crystal & space group & case & method & result \\
\hline
BaPd2As4 & I4/mmm & - & DFT (r2SCAN) & ΔE$_{f}$ -0.6 eV per atom \\
GaSr$_{2}$GeP & P2$_{1}$/m & - & r2SCAN+rVV10 & ρ 4.13 g cm⁻³; ΔE vs. competing phases 47 meV atom⁻¹; atomisation energy per atom 3.78 eV per atom \\
Pt$_{2}$Ge & I4/mmm & - & DFT (r2SCAN) & width of the energy window where the principal components of Re ε differ in sign 0.00 eV; CIE 1976 a,b chroma 7; color coordinate L* 82; CIELAB red–green component 0.00; CIE b* 7; plasma energy (minimum over polarisation directions) 5.97 eV \\
CuSi$_{2}$BP$_{4}$ & I$\bar{4}$ & temperature: 300 & Boltzmann equation in PET-MAD, on a structure that the potential relaxed and DFT didn't & isotropic average of the lattice thermal conductivity κ$_{l}$ at 300 K from MLP-based BTE calculations 24.79 W m⁻¹ K⁻¹; MLIP-BTE lattice thermal conductivity κ$_{L}$ in the best-conducting direction at 300 K 26.39 W m⁻¹ K⁻¹; MLIP-BTE phonon thermal conductivity at 300 K, minimised over all directions 21.59 W m⁻¹ K⁻¹; ratio of largest to smallest principal lattice thermal conductivity at 300 K from the phonon Boltzmann equation with a machine-learnt potential 1.22; average isotopically pure lattice thermal conductivity at 300 K (BTE, machine-learning potential) 25.22 W m⁻¹ K⁻¹; mean ratio of phonon linewidth to phonon frequency at 300 K from the Boltzmann equation with MLIP force constants 0.6 % \\
RhMg$_{2}$B$_{6}$ & Cmmm & - & DFT-PBEsol & full-QHA α$_{V}$/3 at 300 K (PBEsol) 8.0 ×10⁻⁶ K⁻¹; fraction of the positive thermal expansion canceled by negative-Grüneisen modes at 300 K (PBEsol) 0.0 % \\
alpha-osmium tetraphosphide & P2$_{1}$/c & - & DFT (r2SCAN) & magnetic moment per atom 0.0 μB/atom \\
PtY$_{6}$Br$_{10}$ & P$\bar{1}$ & - & r2SCAN+rVV10 with independent particles and HSE06's gap & IPA optical dielectric constant 6.46; difference in optical absorption threshold between polarizations 0.13 eV; maximum theoretical power conversion efficiency (PCE) of a solar absorber layer 30 nm thick 15.6 %; α at λ = 589 nm 18.37 per μm \\
In$_{4}$Zr$_{3}$Sc$_{5}$N$_{4}$ & P3m1 & - & r2SCAN, from the Fermi surface & average plasma frequency 3.71 eV \\